Calculated properties

* polar orthorhombic Hf₀.₅Zr₀.₅O₂ (space group 29) with cation-site Zn at 3.12% and compensating O vacancies on 1.56% of the O sublattice, (001) film at 0% biaxial strain, one quasi-random Zr16Hf15ZnO63 cell: GGA-PBEsol (remark: not checked against measurements) mean static relative permittivity at constant strain 24.3, ε⊥ (static, normal to the film plane, fixed strain) 25.6, mean optical dielectric constant 5.29, long-axis (a) static dielectric constant, strain-clamped 21.1, strain-clamped static dielectric constant εbb 26.2, static dielectric constant along the polar c axis at fixed strain 25.6
* monoclinic ZrO₂ (P21/c) alloyed with Ti at 6.25% of the metal sites, clamped to the polar phase's (001) plane at -1% biaxial strain, in its own lowest orientation, one quasi-random Zr30Ti2O64 cell: r²SCAN (remark: not checked against measurements) mean static relative permittivity at constant strain 21.0, clamped static out-of-plane κ for the long axis along the film normal and the 2-fold axis in the film plane 17.2, mean optical dielectric constant 4.99, smallest principal component of the clamped static dielectric tensor 16.7, middle principal static relative permittivity at fixed strain 22.9, largest principal static εr at constant strain 23.5
* monoclinic (P21/c) ZrO2 with La on 6.25% of the cation sites and compensating vacancies on 1.56% of the O sites, clamped to the polar phase's (001) plane at 0% biaxial strain, in its own lowest orientation, one quasi-random Zr30La2O63 cell: LDA (remark: not checked against measurements) mean static relative permittivity at constant strain 20.1, clamped static out-of-plane κ for the long axis along the film normal and the 2-fold axis in the film plane 16.9, mean optical dielectric constant 5.30, smallest principal component of the clamped static dielectric tensor 16.7, middle principal static relative permittivity at fixed strain 21.2, largest principal static εr at constant strain 22.3
* P42/nmc tetragonal Hf₀.₅Zr₀.₅O₂, Dy on 18.8% of cation sites, compensating O vacancies on 4.69% of O sites, stress-free, one quasi-random Hf13Zr13Dy6O61 cell: HSE (remark: the same calculation in r2SCAN+rVV10 missed its lab check; the tetragonal cell is distorted, and is tetragonal only on average; nearer to cubic than to tetragonal) mean static relative permittivity at constant strain 28.9, smallest principal component of the clamped static dielectric tensor 25.7, middle principal static relative permittivity at fixed strain 26.8, largest principal static εr at constant strain 34.2